Computed values

Formula & Space group & System & Theory & Result & experimental value \\
\hline
Li$_4$Fe$_3$F$_{12}$ & C2, no. 5 & transition: Curie & r2SCAN+U fit to orders & mean-field estimate of the Curie point from J$_{ij}$ fitted to spin-configuration energies 123 K & - \\
vanadium dioxide & P2$_1$/c, no. 14 & transition: Curie & r2SCAN fit to orders & mean-field estimate of the Curie point from J$_{ij}$ fitted to spin-configuration energies 226 K; θ$_{CW}$ (fit to energies of magnetic configurations) 226 K; width of the magnon spectrum from mapping the energies of magnetic orders onto a spin model 179 meV; spin-wave stiffness constant from a fit to the energies of magnetic configurations 244 meV Å² & Curie-Weiss temperature = -720 K \\
Rb$_2$CoFeO$_4$ & Pc, no. 7 & transition: Curie & r2SCAN+U fit to orders & mean-field estimate of the Curie point from J$_{ij}$ fitted to spin-configuration energies 1314 K & - \\
manganese(III) fluoride & C2/c, no. 15 & - & r2SCAN+U fit to orders, mean field & mean-field estimate of the Curie point from J$_{ij}$ fitted to spin-configuration energies 213 K & - \\
NiMnAc2O6 & R-3 & transition: Curie & r2SCAN+U fit to orders, mean field & mean-field estimate of the Curie point from J$_{ij}$ fitted to spin-configuration energies 497 K & - \\
NiMnF$_6$ & R$\bar{3}$, no. 148 & transition: Curie & r2SCAN+U fit to orders & mean-field estimate of the Curie point from J$_{ij}$ fitted to spin-configuration energies 63 K; θ$_{CW}$ (fit to energies of magnetic configurations) 60 K; width of the magnon spectrum from mapping the energies of magnetic orders onto a spin model 27 meV; spin-wave stiffness constant from a fit to the energies of magnetic configurations 26 meV Å² & Curie-Weiss temperature = 44 K (LiSbF6 type) \\
Fe$_5$SiO$_8$ & R3m, no. 160 & transition: Curie & r2SCAN+U fit to orders & mean-field estimate of the Curie point from J$_{ij}$ fitted to spin-configuration energies 822 K; θ$_{CW}$ (fit to energies of magnetic configurations) -460 K; width of the magnon spectrum from mapping the energies of magnetic orders onto a spin model 132 meV; spin-wave stiffness constant from a fit to the energies of magnetic configurations 247 meV Å² & - \\
double perovskite Lu$_2$NiMnO$_6$ & - & - & r2SCAN+U fit to orders, mean field & mean-field estimate of the Curie point from J$_{ij}$ fitted to spin-configuration energies 126 K & - \\